{"formula": "Ca2LiN2Ni", "sg": "P4_2/mnm, no. 136", "case": "double counting: following, bands: r2scan, kelvin: 600", "xc": "r2SCAN+DMFT at 600 K, paramagnetic", "paramagnet's gap by DMFT [eV]": 1.2, "paramagnet's largest lasting local moment along one axis by DMFT [μB]": 0.82, "largest instantaneous local moment along one axis by DMFT [μB]": 1.08}
{"formula": "WSe3 (tungsten triselenide)", "sg": "Immm, no. 71", "xc": "r2SCAN+rVV10", "formation energy [eV/atom]": -0.14}
{"formula": "Li3AlF6", "sg": "C2/m", "case": "(001) surface", "xc": "r²SCAN", "remark": "may be polar", "surface energy [J/m2]": 1.95}
{"formula": "GaSb2", "sg": "R-3m, no. 166", "xc": "r2SCAN+rVV10", "formation energy [eV/atom]": 0.08}
{"formula": "Ba2CoFe2O7", "sg": "P-42_1m, no. 113", "xc": "r2SCAN+U, by a search for non-collinear orders", "net moment with spins free to turn [μB per formula unit]": 2.91}
{"formula": "CaFe14Mn2O24", "sg": "C2/m, no. 12", "xc": "r2SCAN+U", "net magnetic moment [μB/atom]": 0.98}
{"formula": "InIr3Y2", "sg": "R-3m, no. 166", "xc": "r²SCAN", "density [g/cm³]": 12.60, "energy above competing phases [meV/atom]": 130, "cohesive energy [eV/atom]": 6.04, "states at Fermi level [per eV per atom]": 0.65}
{"formula": "Cu2NiS5W", "sg": "P2_1/m, no. 11", "xc": "r2SCAN+rVV10", "density [g/cm³]": 5.99, "energy above competing phases [meV/atom]": 48, "cohesive energy [eV/atom]": 4.61, "states at Fermi level [per eV per atom]": 0.22}
{"formula": "PdZrF8", "sg": "Pca21", "xc": "r2SCAN+rVV10", "net magnetic moment [μB/atom]": 0.00}
{"formula": "NiSe5Zr", "sg": "P2_1/m, no. 11", "xc": "HSE06+D3", "calculated band gap [eV]": 0.09}
{"formula": "C2Er2Lu", "sg": "P-3m1, no. 164", "xc": "r²SCAN", "formation energy [eV/atom]": -0.44}
{"formula": "MgO2Ti", "sg": "R3m, no. 160", "xc": "HSE06", "calculated least direct gap [eV]": 2.35, "density [g/cm³]": 4.64, "energy above competing phases [meV/atom]": 115}
{"formula": "Li6N3Ni2Rb", "sg": "R-3m, no. 166", "xc": "r²SCAN", "volume [Å³/atom]": 11.9}
{"formula": "LiCrB2O5(OH)", "sg": "P-1", "xc": "r2SCAN+U", "calculated least direct gap [eV]": 0.67}
{"formula": "Fe2TaTi", "sg": "Fm-3m, no. 225", "case": "double counting: fixed, bands: r2scan, kelvin: 600", "xc": "r2SCAN+DMFT at 600 K with a fixed double counting", "magnetic ions' share of the states at the poorer edge of the gap by DMFT, taken as 0 if there is no gap or a wide band sets it [%]": 0.00}
{"formula": "As2HfNi", "sg": "P4_2/mmc, no. 131", "xc": "r2SCAN+rVV10", "net magnetic moment [μB/atom]": 0.00}
{"formula": "Ba4Mn3O10", "sg": "Cmce, no. 64", "xc": "r²SCAN", "formation energy [eV/atom]": -2.67}
{"formula": "NdNiO2", "sg": "P4/mmm", "xc": "GGA-PBEsol", "formation energy [eV/atom]": -2.16}
{"formula": "Al3Cs4Cu5F24", "sg": "C2/m, no. 12", "xc": "r2SCAN+U", "volume [Å³/atom]": 14.5}
{"formula": "Zn3Be3Se4S2", "sg": "I-42d", "xc": "r²SCAN", "bulk modulus [GPa]": 77}
{"formula": "RbAg(NO3)F", "sg": "Pnn2", "case": "(010) surface", "xc": "r²SCAN", "surface energy [J/m2]": 0.17}
{"formula": "As3La2", "sg": "I-43d, no. 220", "xc": "the learned potential PET-MAD, at its own relaxed structure and not DFT's", "volume in a learned potential, at its own relaxed structure [Å³ per atom]": 27.23, "formation energy in a learned potential, at its own relaxed structures [eV per atom]": -1.327, "energy above rivals in a learned potential, at its own relaxed structures [meV per atom]": 136}
{"formula": "Be2S5ScSm", "sg": "Cm, no. 8", "xc": "r2SCAN+rVV10", "density [g/cm³]": 3.81, "energy above competing phases [meV/atom]": 62, "states at Fermi level [per eV per atom]": 0.05}
{"formula": "Lu2O5Zr", "sg": "I-4m2, no. 119", "xc": "r²SCAN", "density [g/cm³]": 8.24, "energy above competing phases [meV/atom]": 150, "cohesive energy [eV/atom]": 7.25}